Computed values

We ran EAM (force field) on cubic Ag₃W (Fm3̄m, #225) and found that its bulk modulus B is 142 GPa.
We ran GFN1-xTB (tight binding) on Ti4C3N (Pm-3m) and found that its bulk modulus B is 266 GPa.
We ran PET-OMAD-S (machine-learned potential) on triclinic AlAs₄GaIn₈P₆ (P1, #1) and found that its bulk modulus B is 62 GPa.
We ran DFT-PBEsol on tetragonal NbO₄V (I4₁md, #109) and found that its bulk modulus B is 228 GPa.
We ran PET-OMAD-S (machine-learned potential) on rhombohedral AsBi₂Ga₂In₂Sb (R3m, #160) and found that its bulk modulus B is 42 GPa.
When trigonal GdN₃Y₂ (P3̄m1, #164) is calculated with SevenNet-l3i5+D3(BJ) (machine-learned potential), the bulk modulus B is 162 GPa.
When tetragonal AsC₄La₄P₃Zn₈ (I4mm, #107) is calculated with MACE-MPA-0 (machine-learned potential), the bulk modulus B is 86 GPa.
We ran PET-MAD-S 1.6 (machine-learned potential) on hexagonal CaLaSn (P6₃/mmc, #194) and found that its bulk modulus B is 45 GPa.
We ran GFN1-xTB (tight binding) on SiGe3 (P-4m2) and found that its bulk modulus B is 73 GPa.
We ran DFT-PBE on trigonal calcium zirconium trioxide (CaZrO₃) (P3m1, #156) and found that its bulk modulus B is 139 GPa. Experiment gives CaZrO3 (Pnma) a bulk modulus of 154 GPa.
When Zn4SSeTe2 (Pmm2) is calculated with Stillinger-Weber (force field), the bulk modulus B is 81 GPa.
When diamond cubic elemental silicon is calculated with MEAM (force field), the bulk modulus B is 99 GPa. Measurements on it find a bulk modulus of 102 GPa (diamond structure, single crystal).
We ran PET-OMat-S+D3(BJ) (machine-learned potential) on trigonal ordered In₀.₅Ga₀.₅Se (P3̄m1, #164) and found that its bulk modulus B is 30 GPa.
When rhombohedral Al₃N₇Sc₄ (R3̄m, #166) is calculated with PET-OMat-S (machine-learned potential), the bulk modulus B is 215 GPa.
We ran PBE+D4 on rhombohedral ordered InTe₀.₅Se₀.₅ (R3m, #160) and found that its bulk modulus B is 26 GPa.
When tetragonal Ru₂TaTi (P4/mmm, #123) is calculated with PET-MAD-S 1.6 (machine-learned potential), the bulk modulus B is 161 GPa.
We ran PET-OMAD-S (machine-learned potential) on tetragonal PdRu (P4/mmm, #123) and found that its bulk modulus B is 262 GPa.
When rhombohedral AsCd₂I (R3m, #160) is calculated with DFT-PBEsol, the bulk modulus B is 26 GPa.
When trigonal CoCu (P3̄m1, #164) is calculated with MEAM (force field), the bulk modulus B is 177 GPa.
When BaCa3Zn2N4 (Amm2) is calculated with DFT-PBE, the bulk modulus B is 66 GPa.
When monoclinic Al₂As₃K₄Na₂P (Cm, #8) is calculated with PET-OMat-S (machine-learned potential), the bulk modulus B is 22 GPa.
When Zn4HfZr3O12 (R3) is calculated with SevenNet-l3i5 (machine-learned potential), the bulk modulus B is 145 GPa.
When orthorhombic ordered Sn₀.₅₆₂₅Si₀.₄₃₇₅ (Cmm2, #35) is calculated with PET-OMAD-S (machine-learned potential), the bulk modulus B is 55 GPa.
When MnFeCo (I4mm) is calculated with PET-OMat-S (machine-learned potential), the bulk modulus B is 114 GPa.
We ran DFT (LDA) on trigonal Cd₂HgSeTe₂ (P3m1, #156) and found that its bulk modulus B is 48 GPa.
When orthorhombic AlN₃Y₂ (Immm, #71) is calculated with DFT-PBE, the bulk modulus B is 167 GPa.
When hexagonal GePdW (P6̄2m, #189) is calculated with PET-OMat-S (machine-learned potential), the bulk modulus B is 198 GPa.
We ran DFT-PBE on tetragonal CHfNTi (P4/mmm, #123) and found that its bulk modulus B is 252 GPa.
We ran PET-OMat-S+D3(BJ) (machine-learned potential) on monoclinic MoSe₆Te₂W₃ (Pm, #6) and found that its bulk modulus B is 52 GPa.
We ran MACE-MPA-0 (machine-learned potential) on CsSbO3 (Pm-3m) and found that its bulk modulus B is 93 GPa.
We ran DFT-PBEsol on ThRu3B2 (P6/mmm) and found that its bulk modulus B is 250 GPa.
We ran MACE-MPA-0+D3(BJ) (machine-learned potential) on monoclinic AsCl₂PSn₂ (Pm, #6) and found that its bulk modulus B is 26 GPa.